Crystal	Symmetry	System	Theory	Remark	Result
monoclinic Hf2 S1 Se1 Te2	Cm, No. 8	2D slab, 4 ML	r²SCAN+rVV10	-	DOS within ~0.2 eV of EF 0.116 states/eV per atom
TiNbMo2	Imm2	-	DFT-LDA	-	DOS within ~0.2 eV of EF 0.838 states/eV per atom
β-NiAl(110) surface	-	t_film = 8.2 Å	DFT-LDA	-	DOS within ~0.2 eV of EF 0.501 states/eV per atom
anti-NiAs-type NbN(10-10) surface	-	t_film = 5.1 Å	r2SCAN meta-GGA	-	DOS within ~0.2 eV of EF 0.716 states/eV per atom
3R-NbS2	-	2D slab, 4 ML	PBE+D3(BJ)	-	DOS within ~0.2 eV of EF 0.852 states/eV per atom
L12 Ni3Pd	Pm-3m, No. 221	-	DFT (PBE)	-	DOS within ~0.2 eV of EF 1.690 states/eV per atom; mean Fermi velocity ⟨vF⟩ 2.566 10⁵ m/s; spin polarisation near the Fermi level -79.54 %; largest on-site spin moment 0.774 μ_B; arithmetic mean of the Voigt and Reuss shear moduli 82.05 GPa; isotropic Young's modulus in the Voigt–Reuss–Hill (VRH) scheme 214.3 GPa
tetragonal Hf1 N2 Zr1(110) surface	P4/mmm, No. 123	t_film = 9.1 Å	DFT (PBEsol)	-	DOS within ~0.2 eV of EF 0.412 states/eV per atom
Heusler MnNi2Sn(110) surface	Fm-3m, No. 225	t_film = 4.2 Å	DFT (PBEsol)	-	DOS within ~0.2 eV of EF 0.722 states/eV per atom; spin polarisation near the Fermi level -18.15 %; largest on-site spin moment 3.573 μ_B
1T-PtSe2	P-3m1	sheet, 4 layers	LDA (VWN)	doubtful	DOS within ~0.2 eV of EF 0.205 states/eV per atom
rhombohedral Al4 Ti1(11-20) surface	R-3m, No. 166	t_film = 5.9 Å	r2SCAN meta-GGA	doubtful	DOS within ~0.2 eV of EF 0.626 states/eV per atom
Ba2 Ge1 Si1	-	slab cut parallel to the (010) plane, film thickness ~8 Å, plane indexed on the ordered lattice, Pb replacing the outermost Si atoms	DFT (PBE)	-	DOS within ~0.2 eV of EF 0.954 states/eV per atom
orthorhombic Ge6 Nb1 Ta2(001) surface	C222, No. 21	t_film = 6.8 Å	DFT (PBE)	-	DOS within ~0.2 eV of EF 0.956 states/eV per atom
hexagonal S1 Se1 V1	P6_3mc, No. 186	2D slab, 4 ML	PBE+D3(BJ)	-	DOS within ~0.2 eV of EF 0.372 states/eV per atom; spin polarisation near the Fermi level -27.06 %; largest on-site spin moment 0.853 μ_B
orthorhombic Ta1 W1	Cmmm, No. 65	-	DFT (PBEsol)	-	DOS within ~0.2 eV of EF 0.750 states/eV per atom; mean Fermi velocity ⟨vF⟩ 6.396 10⁵ m/s
FeB-type TiSi(001) surface	Pnma, No. 62	t_film = 7.4 Å	RPBE	-	DOS within ~0.2 eV of EF 1.019 states/eV per atom
B20 CrSi	-	-	DFT-LDA	-	DOS within ~0.2 eV of EF 1.059 states/eV per atom
cubic Ag2 La1 Mg1	Fm-3m, No. 225	-	DFT (PBE)	-	DOS within ~0.2 eV of EF 0.887 states/eV per atom; mean Fermi velocity ⟨vF⟩ 4.153 10⁵ m/s
PtAg	P-6m2	(11-20) surface, 5.6 Å film	PBEsol+SOC	-	DOS within ~0.2 eV of EF 0.634 states/eV per atom
Td-WTe2	-	2D slab, 1 ML	vdW-DF2	-	DOS within ~0.2 eV of EF 0.171 states/eV per atom
orthorhombic RhGe	-	-	r²SCAN+SOC	-	DOS within ~0.2 eV of EF 0.413 states/eV per atom
orthorhombic Hf1 Pt1 Si2(010) surface	Pmc2_1, No. 26	t_film = 6.8 Å	DFT (PBEsol)	-	DOS within ~0.2 eV of EF 0.676 states/eV per atom
orthorhombic Hf3 O8 W1(100) surface	Cmmm, No. 65	t_film = 3.4 Å	DFT (PBE)	-	DOS within ~0.2 eV of EF 0.969 states/eV per atom
hexagonal Al1 Sc2	P6_3/mmc, No. 194	-	DFT-LDA	-	DOS within ~0.2 eV of EF 1.365 states/eV per atom
HfTiVN3	Imm2	-	DFT (PBE)	-	DOS within ~0.2 eV of EF 0.518 states/eV per atom; spin polarisation near the Fermi level 15.33 %; largest on-site spin moment 1.075 μ_B
monoclinic Nb1 S4 W1	Cm, No. 8	2D slab, 2 ML	r²SCAN+rVV10+SOC	-	DOS within ~0.2 eV of EF 0.422 states/eV per atom
hexagonal Ge1 Te1	P6_3/mmc, No. 194	-	r2SCAN meta-GGA	doubtful	DOS within ~0.2 eV of EF 0.127 states/eV per atom
FeNiB2	Pmn21	(010) surface, 5.1 Å film	DFT-LDA	doubtful	DOS within ~0.2 eV of EF 0.794 states/eV per atom
NbW2	Fmmm	(100) surface, 4.8 Å film	r2SCAN meta-GGA	-	DOS within ~0.2 eV of EF 1.271 states/eV per atom
Mo	-	slab cut parallel to the (111) plane, t ≈ 8 Å, outermost Mo atoms replaced with Fe	vdW-DF2	-	DOS within ~0.2 eV of EF 0.775 states/eV per atom; spin polarisation near the Fermi level -12.41 %; largest on-site spin moment 2.438 μ_B
C11b HfPd2(110) surface	-	t_film = 4.8 Å	DFT (PBE)	-	DOS within ~0.2 eV of EF 0.631 states/eV per atom
CrMn3O8	R-3m	sheet, 2 layers	PBE+D3(BJ)	-	DOS within ~0.2 eV of EF 0.325 states/eV per atom; spin polarisation near the Fermi level 100 %; largest on-site spin moment 2.842 μ_B
orthorhombic Ag1 As1 I1 P1(110) surface	Pmm2, No. 25	t_film = 11.0 Å	DFT-LDA	doubtful: the cells may differ in a second way, such as a distortion that only some of them made, so their differences needn't come from the stated change	DOS within ~0.2 eV of EF 0.186 states/eV per atom